Calculated properties

With PET-OMat-S (machine-learned potential), we obtain for As3Ga2In4P3 (space group #8) a formation energy of -0.26 eV per atom.
Calculations on CHfNNb (space group #156) with DFT (PBE) yield an electronic density of states near the Fermi level (within about 0.2 eV) of 0.670 states/eV per atom and an average band velocity magnitude at E_F of 2.930 10⁵ m/s.
With DFT (PBEsol), we obtain for ordered Ge0.75Si0.25 (space group #8) (-1.5% biaxial strain in the (001) plane) a lattice parameter a of 12.96 Å, a unit cell dimension b of 3.920 Å, a c of 11.32 Å, a density of 4.699 g/cm3, a nearest-neighbor distance averaged over all atoms of 2.393 Å and a shortest Ge–X distance (X in the first shell) of 2.381 Å.
With revPBE, we obtain for NSiWZr (space group #160) an electronic density of states near the Fermi level (within about 0.2 eV) of 0.610 states/eV per atom and an average band velocity magnitude at E_F of 3.555 10⁵ m/s.
With DFT (PBE), we obtain for body-centered cubic Mo (at 20 GPa) an electronic density of states near the Fermi level (within about 0.2 eV) of 0.615 states/eV per atom and an average band velocity magnitude at E_F of 8.287 10⁵ m/s.
With DFT (LDA), we obtain for MgO6Sr2W (space group #87) (+0.5% uniaxial strain along [001]) an avg. transverse strain ε_T of -0.151 %.
Calculations on ordered RuGe0.25Si0.75 (space group #146) with revTPSS yield an average volume per atom of 13.2 Å³/atom.
Calculations on ordered W0.5Mo0.5N (space group #25) (-0.75% uniaxial strain along [100]) with PET-OMAD-S (machine-learned potential) yield a strain energy E_s of 0.648 meV atom⁻¹ and a σ (uniaxial, tension positive) of -2.819 GPa.
With DFT (LDA), we obtain for Cd4SeTe3 (space group R3m) an average volume per atom of 32.0 Å³/atom.
Calculations on Al2CuNi (space group #123) with revPBE yield an elastic Debye temperature θ_D of 463.4 K.
Calculations on Br6Cs2InLi (space group #139) with DFT (PBE) yield a lattice parameter a of 7.840 Å, a c of 11.08 Å, a density of 4.228 g/cm3 and a nearest-neighbor distance averaged over all atoms of 2.972 Å.
With DFT (PBEsol), we obtain for ordered PbZr0.5Ti0.5O3 (space group #99) (-2% biaxial strain in the (001) plane) a lattice parameter a of 3.909 Å, a c of 8.816 Å, a density of 8.006 g/cm3, a nearest-neighbor distance averaged over all atoms of 2.045 Å, a shortest Ti–X distance (X in the first shell) of 1.756 Å and a maximum first-shell Ti–neighbour separation r_max of 1.756 Å.
Calculations on hcp La (space group #194) with DFT (r2SCAN) yield a density of 6.083 g/cm3, a nearest-neighbor distance averaged over all atoms of 3.726 Å, a lattice parameter a of 3.817 Å, a c of 6.009 Å and a mean distance between the lanthanum site and the 12 closest atoms of 3.772 Å. Experiment gives La (α, P63/mmc) a density of 6.17 g/cm³ (300 K).
Calculations on Ge2SbScTe5 (space group #8) with DFT (r2SCAN) yield a formation energy of -0.41 eV per atom.
With SevenNet-l3i5 (machine-learned potential), we obtain for AsCl6CuK2 (space group #225) (remark: without LO-TO splitting) a highest-frequency Γ mode without LO–TO splitting of 272 1/cm.
Calculations on AuNi5Sn2 (space group #38) with DFT (PBEsol) yield an average volume per atom of 13.4 Å³/atom.